Simulation summary

Calculations on rhombohedral MnIn₂SnO₆ (R3) (-1.5% biaxial strain in the (10-10) plane) with DFT (r2SCAN) yield a D(E) averaged from about 0.2 eV below to about 0.2 eV above E_F of 0.107 states/eV per atom, an electron spin polarization in an energy window around E_F of 99.24 %, a maximum atom-resolved spin moment of 4.518 μ_B, a strain energy of 4.497 meV atom⁻¹ and a mean biaxial stress (tension positive) of -3.640 GPa.

Calculations on tetragonal Ta₇Cr (I4/mmm) with DFT (r2SCAN) yield a D(E) averaged from about 0.2 eV below to about 0.2 eV above E_F of 1.195 states/eV per atom, a G_H of 56.70 GPa, an isotropic Young's modulus in the Voigt–Reuss–Hill (VRH) scheme of 155.7 GPa, an elastic stiffness coefficient c11 of 280.1 GPa, an elastic stiffness coefficient c12 of 172.2 GPa and an elastic stiffness coefficient c13 of 162.2 GPa.

With revTPSS, we obtain for Sc2Ni4AlSi3 (P-4m2) a D(E) averaged from about 0.2 eV below to about 0.2 eV above E_F of 0.574 states/eV per atom.

Calculations on tetragonal Au₄Li₄Ge (I4/mmm) with r2SCAN+SOC yield a D(E) averaged from about 0.2 eV below to about 0.2 eV above E_F of 0.299 states/eV per atom.

Calculations on monoclinic Ru₃Pt₂Ag (Cm) with GAM yield a D(E) averaged from about 0.2 eV below to about 0.2 eV above E_F of 1.201 states/eV per atom.

Calculations on tetragonal LaRuGe (P4/nmm) with r2SCAN+rVV10 yield a D(E) averaged from about 0.2 eV below to about 0.2 eV above E_F of 0.763 states/eV per atom.

Calculations on orthorhombic WIr₂Co (Cmcm) with DFT (r2SCAN) yield a D(E) averaged from about 0.2 eV below to about 0.2 eV above E_F of 0.823 states/eV per atom.

With OFR2, we obtain for rhombohedral chromium diboride (R-3m) (+1.2% biaxial strain in the (10-10) plane) a D(E) averaged from about 0.2 eV below to about 0.2 eV above E_F of 0.407 states/eV per atom, a strain energy of 4.740 meV atom⁻¹ and a mean biaxial stress (tension positive) of 8.178 GPa.

With vdW-DF2, we obtain for CaIrFeP2 (I-4m2) (remark: doubtful: it relaxed to a cell whose proportions differ from the given one's by over 8%) a D(E) averaged from about 0.2 eV below to about 0.2 eV above E_F of 0.451 states/eV per atom.

Calculations on tetragonal Ti₂Rh (I4/mmm) (+1.5% uniaxial strain along [001]) with BLYP yield a D(E) averaged from about 0.2 eV below to about 0.2 eV above E_F of 0.500 states/eV per atom and a mean magnitude of the group velocity on the Fermi surface of 4.012 10⁵ m/s.

With hybrid DFT (HSE06), we obtain for FeIr6Cu (P4/mmm) a D(E) averaged from about 0.2 eV below to about 0.2 eV above E_F of 0.637 states/eV per atom, an electron spin polarization in an energy window around E_F of -22.10 % and a maximum atom-resolved spin moment of 3.609 μ_B.

With DFT (r2SCAN), we obtain for famatinite Cu3SbS4 (I-42m) (+1.6% uniaxial strain along [110]) a D(E) averaged from about 0.2 eV below to about 0.2 eV above E_F of 0.152 states/eV per atom, a strain energy of 1.179 meV atom⁻¹ and a σ (uniaxial, tension positive) of 1.282 GPa.